Task: estimate the PBE result for ZrTa2C3 in P-3m1, No. 164.
Answer: density of states within about 0.4 eV of the Fermi level 0.291 states/eV per atom

Task: estimate the MS2 result for Ta2WVP4 in P3m1, No. 156.
Answer: density of states within about 0.4 eV of the Fermi level 0.304 states/eV per atom

Q: What does PBEsol give for Ti2W2AlC3 in P3m1?
A: The density of states within about 0.4 eV of the Fermi level is 0.292 states/eV per atom.

Q: What does LDA give for Pb-site In in L12 NaPb3 (4.17% In)?
A: The density of states within about 0.4 eV of the Fermi level is 0.398 states/eV per atom.

Task: estimate the PBEsol result for Ta2MoWSe8 in Imm2, No. 44.
Answer: density of states within about 0.4 eV of the Fermi level 0.362 states/eV per atom

Q: What does optB88-vdW give for Zr substituting for Th in ThCr2Si2 in I4/mmm (1 in 5)?
A: The density of states within about 0.4 eV of the Fermi level is 0.827 states/eV per atom, the net spin moment of the cell is 0.000 μB and the largest spin moment on one atom is 2.086 μB.

Task: estimate the PBE result for neutral Si on the Co site (site 1 of 2) in CaZrCo4Si4 in C2/m, No. 12 (30-atom cell).
Answer: density of states within about 0.4 eV of the Fermi level 0.575 states/eV per atom

Task: estimate the PW91 result for Si-site Sb in YNi2Si2 in I4/mmm, No. 139 (1 in 10).
Answer: density of states within about 0.4 eV of the Fermi level 0.554 states/eV per atom

Q: What does PBEsol give for a neutral Si-site vacancy in SnSi2 in I4/mmm, No. 139 (27-atom cell) (remark: doubtful)?
A: The density of states within about 0.4 eV of the Fermi level is 0.487 states/eV per atom.

Q: What does r2SCAN give for a neutral Ta-site vacancy (12-fold site) in Ta3V3B4 in P2/m, No. 10 (30-atom cell)?
A: The density of states within about 0.4 eV of the Fermi level is 0.424 states/eV per atom.

Task: estimate the PBEsol result for P substituting for Ge (site 7 of 8) in Pb3Ge8C in Pm (12.5% P).
Answer: density of states within about 0.4 eV of the Fermi level 0.348 states/eV per atom

Q: What does PBEsol give for neutral Ti on the Zr site in ordered Zr0.75Ti0.25N in Pm-3m, No. 221 (32-atom cell)?
A: The density of states within about 0.4 eV of the Fermi level is 0.380 states/eV per atom.

Task: estimate the vdW-DF-C09 result for a neutral B interstitial defect in HfZrTiN3 in P3m1, No. 156 (24-atom cell).
Answer: density of states within about 0.4 eV of the Fermi level 0.344 states/eV per atom

Q: What does PBE give for Ge-site Ga (4-fold site) in CaBe2Ge2 in P4/nmm, No. 129 (12.5% Ga)?
A: The density of states within about 0.4 eV of the Fermi level is 0.139 states/eV per atom.

Q: What does PBE give for the (11-20) surface of NiAs-type AlAs in P63/mmc (7.5 Å film) (remark: doubtful)?
A: The density of states within about 0.4 eV of the Fermi level is 0.237 states/eV per atom.

Q: What does LAK give for Pt-site Ga (site 1 of 3) in Pt3PdSi4 in Pmc21, No. 26 (16.7% Ga)?
A: The density of states within about 0.4 eV of the Fermi level is 0.301 states/eV per atom.

Task: estimate the r²SCAN+rVV10 result for Sn-site Cd in A15 niobium stannide in Pm-3n, No. 223 (1 in 8) (remark: doubtful).
Answer: density of states within about 0.4 eV of the Fermi level 1.068 states/eV per atom

Q: What does rSCAN give for Al substituting for Sn (next to 4 Ge) in SnGeSi in P3m1 (1 in 8)?
A: The density of states within about 0.4 eV of the Fermi level is 0.136 states/eV per atom.

Q: What does PBEsol give for KNi2Se2 in I4/mmm, No. 139 (remark: doubtful: the average over energy may be far from the value at the Fermi level itself, and can even change the other way)?
A: The density of states within about 0.4 eV of the Fermi level is 1.087 states/eV per atom.

Q: What does PBE give for O-site N in Sr2RuFeO6 in Fm-3m, No. 225 (8.33% N) (remark: not the ground state; doubtful)?
A: The density of states within about 0.4 eV of the Fermi level is 0.357 states/eV per atom, the spin polarisation near the Fermi level is 26.20 %, the net spin moment of the cell is 8.941 μB and the largest spin moment on one atom is 3.649 μB.

Q: What does rev-vdW-DF2 give for Ge substituting for As in Nb3As in Pm-3n (12.5% Ge)?
A: The density of states within about 0.4 eV of the Fermi level is 0.798 states/eV per atom.

Q: What does PBE give for S-site I (site 4 of 5) in TaSn2S5Se in P3m1, No. 156 (1 in 20)?
A: The density of states within about 0.4 eV of the Fermi level is 0.214 states/eV per atom.

Q: What does r2SCAN give for Ge-site Ga (next to 2 Ge and 2 Si) in Ge2Si4C in Cm, No. 8 (12.5% Ga)?
A: The density of states within about 0.4 eV of the Fermi level is 0.077 states/eV per atom.

Task: estimate the MS2 result for TaNbAl6 in C2/m.
Answer: density of states within about 0.4 eV of the Fermi level 0.155 states/eV per atom